formula  system  theory  remark  result
gallium zinc oxide (amorphous, 1 Ga per 1 Zn)  Zn atom (neighbours O at 1.97, 2.03 and 2.14 Å; H at 1.55 Å; nearest metal Ga at 2.90 Å; 1.55 Å from the defect) at interstitial H (charge -1; as H on metal; nearest metals Zn at 1.6 Å, Zn at 2.2 Å, Zn at 2.4 Å, Zn at 2.8 Å and Ga at 2.8 Å)  HSE06 ΔSCF on r2SCAN geometries  not checked against measurements; a learned potential made the glass; usually not the lowest form at this charge; includes a lasting rearrangement of the glass; without the cell's charged background, about 0.2 eV higher per unit of positive charge  Zn 2p chemical shift in binding energy, referenced to the average of all Zn sites in the defect-free film 0.32 eV
non-crystalline In–Ga–Zn oxide with [In]:[Ga]:[Zn] = 1:3:6  Zn atom (neighbours O at 1.85, 1.90 and 1.92 Å; nearest metal Zn at 3.07 Å; 2.31 Å from the defect) at an O vacancy (charge +2; the missing O was bonded to 1 Ga and 3 Zn; nearest metals Zn at 2.3 Å, Zn at 2.5 Å, Zn at 2.6 Å, Ga at 2.8 Å and Zn at 3.2 Å)  HSE06 ΔSCF on r2SCAN geometries  not checked against measurements; a learned potential made the glass; includes a lasting rearrangement of the glass; without the cell's charged background, about 0.2 eV higher per unit of positive charge  Zn 2p chemical shift in binding energy, referenced to the average of all Zn sites in the defect-free film 0.97 eV
amorphous In-Ga-Zn oxide (In:Ga:Zn = 1:2:1)  Zn atom (neighbours O at 1.85, 1.86 and 1.92 Å; nearest metal Ga at 3.00 Å; 3.15 Å from the defect) at interstitial H (charge +1; as a hydroxyl; nearest metals Ga at 2.5 Å, In at 2.7 Å, In at 3.0 Å, Zn at 3.0 Å and Ga at 3.1 Å)  r2SCAN ΔSCF  not checked against measurements; a learned potential made the glass; without the cell's charged background, about 0.2 eV higher per unit of positive charge  Zn 2p chemical shift in binding energy, referenced to the average of all Zn sites in the defect-free film 0.48 eV
amorphous Ga-Zn oxide (Ga:Zn = 1:5)  Zn atom (with a share of the trapped electrons; neighbours O at 1.94, 2.10 and 2.14 Å; nearest metal Zn at 2.42 Å; 1.59 Å from the defect) at an O vacancy (charge 0; the missing O was bonded to 1 Ga and 2 Zn; nearest metals Zn at 1.6 Å, Zn at 1.6 Å, Ga at 2.4 Å, Zn at 2.7 Å and Zn at 2.8 Å)  HSE06 ΔSCF on r2SCAN geometries  not checked against measurements; a learned potential made the glass  Zn 2p chemical shift in binding energy, referenced to the average of all Zn sites in the defect-free film -0.41 eV
indium zinc oxide (amorphous, 1 In per 1 Zn)  metal with a share of the trapped electrons at an O vacancy (charge 0)  r2SCAN ΔSCF  not checked against measurements; a learned potential made the glass; some sites may ionize in a larger cell; some sites include a lasting rearrangement of the glass  Zn 2p core-level shift (CLS) averaged over 10 Zn sites and referenced to the mean Zn binding energy in the defect-free film 0.20 eV; lowest Zn 2p binding energy shift among 10 Zn sites with respect to the Zn average in the defect-free film -0.09 eV; Zn 2p chemical shift with respect to the average Zn 2p binding energy in the defect-free film, highest of 10 sites where that atom is zinc 0.46 eV; Zn 2p binding energy shift scatter (1σ, 10 sites where the selected atom is Zn) 0.19 eV
gallium zinc oxide (amorphous, 2 Ga per 1 Zn)  Zn atom (neighbours O at 1.89, 1.91 and 1.92 Å; nearest metal Zn at 3.05 Å; 2.2 Å from the defect) at an O vacancy (charge +2; the missing O was bonded to 2 Ga and 1 Zn; nearest metals Zn at 2.2 Å, Ga at 2.7 Å, Ga at 3.3 Å, Ga at 3.5 Å and Zn at 3.5 Å)  LAK ΔSCF on r2SCAN geometries  not checked against measurements; a learned potential made the glass; without the cell's charged background, about 0.2 eV higher per unit of positive charge  Zn 2p chemical shift in binding energy, referenced to the average of all Zn sites in the defect-free film 0.22 eV
non-crystalline In–Ga–Zn oxide with [In]:[Ga]:[Zn] = 1:1:2  Zn atom (neighbours O at 1.90, 1.94 and 2.05 Å; H at 1.68 Å; nearest metal Zn at 2.74 Å; 1.68 Å from the defect) at an O vacancy holding two H (charge +2; as one H on metal and a hydroxyl; the missing O was bonded to 1 In, 1 Ga and 2 Zn; nearest metals Zn at 2.0 Å, Zn at 2.0 Å, In at 2.2 Å, Ga at 2.4 Å and Zn at 3.4 Å)  r2SCAN ΔSCF  not checked against measurements; a learned potential made the glass; without the cell's charged background, about 0.2 eV higher per unit of positive charge  Zn 2p chemical shift in binding energy, referenced to the average of all Zn sites in the defect-free film 0.50 eV
indium zinc oxide (amorphous, 1 In per 2 Zn)  Zn atom (neighbours O at 1.83, 1.83 and 2.00 Å; nearest metal Zn at 2.98 Å; 2.14 Å from the defect) at an O vacancy (charge +2; the missing O was bonded to 1 In and 3 Zn; nearest metals Zn at 2.1 Å, Zn at 2.3 Å, In at 2.6 Å, Zn at 2.9 Å and Zn at 2.9 Å)  HSE06 ΔSCF on r2SCAN geometries  not checked against measurements; a learned potential made the glass; without the cell's charged background, about 0.2 eV higher per unit of positive charge  Zn 2p chemical shift in binding energy, referenced to the average of all Zn sites in the defect-free film 0.90 eV
non-crystalline In–Ga–Zn oxide with [In]:[Ga]:[Zn] = 4:2:3  Zn atom (with a share of the trapped electrons; neighbours O at 1.91, 1.98 and 2.33 Å; nearest metal Ga at 2.50 Å; 1.72 Å from the defect) at an O vacancy (charge 0; the missing O was bonded to 1 In, 1 Ga and 2 Zn; nearest metals Ga at 1.5 Å, Zn at 1.7 Å, Zn at 2.1 Å, In at 2.4 Å and Zn at 3.4 Å)  LAK ΔSCF on r2SCAN geometries  not checked against measurements; a learned potential made the glass  Zn 2p chemical shift in binding energy, referenced to the average of all Zn sites in the defect-free film 0.36 eV
bixbyite indium oxide  Zn–Ti defect pair (Zn_In–Ti_In), charge 0, on the In site with 6 O at 2.18 Å and the In site with 6 O at 2.13 to 2.23 Å, atom: Zn with 5 O at 2.01 to 2.50 Å, part of the defect  PBEsol ΔSCF on r2SCAN geometries  such values missed their lab check, which had only other elements  ΔE_B(Zn 2p) relative to Zn_In (q = -1) 0.66 eV
non-crystalline In–Ga–Zn oxide with [In]:[Ga]:[Zn] = 2:3:1  nearest metal to an H on metal at an O vacancy holding one H (charge -1; with two electrons trapped on metals)  r2SCAN ΔSCF  not checked against measurements; a learned potential made the glass; without the cell's charged background, about 0.2 eV higher per unit of positive charge; some sites may ionize in a larger cell; some sites include a lasting rearrangement of the glass; most sites are probably less stable than at charge +1  Zn 2p core-level shift (CLS) averaged over 4 Zn sites and referenced to the mean Zn binding energy in the defect-free film -0.03 eV; lowest Zn 2p binding energy shift among 4 Zn sites with respect to the Zn average in the defect-free film -0.47 eV; Zn 2p chemical shift with respect to the average Zn 2p binding energy in the defect-free film, highest of 4 sites where that atom is zinc 0.31 eV
a-InGaZnO4 model prepared by cooling at 270 K/ps  metal atom (of those within 4 Å) whose 1s level changes most at interstitial H (charge +1)  LAK ΔSCF on r2SCAN geometries  not checked against measurements; a learned potential made the glass; without the cell's charged background, about 0.2 eV higher per unit of positive charge; some sites include a lasting rearrangement of the glass  lowest Zn 2p binding energy shift among 13 Zn sites with respect to the Zn average in the defect-free film -0.08 eV; Zn 2p chemical shift with respect to the average Zn 2p binding energy in the defect-free film, highest of 13 sites where that atom is zinc 1.10 eV; mean Zn 2p core-level binding-energy shift over the 8 sites bonded to 4 O (relative to the Zn mean in the defect-free film) 0.29 eV
non-crystalline In–Ga–Zn oxide with [In]:[Ga]:[Zn] = 2:1:3  nearest metal to an H on metal at an O vacancy holding two H (charge 0)  r2SCAN ΔSCF  not checked against measurements; a learned potential made the glass  Zn 2p core-level shift (CLS) averaged over 6 Zn sites and referenced to the mean Zn binding energy in the defect-free film 0.27 eV; lowest Zn 2p binding energy shift among 6 Zn sites with respect to the Zn average in the defect-free film -0.16 eV; Zn 2p chemical shift with respect to the average Zn 2p binding energy in the defect-free film, highest of 6 sites where that atom is zinc 1.02 eV; Zn 2p binding energy shift scatter (1σ, 6 sites where the selected atom is Zn) 0.48 eV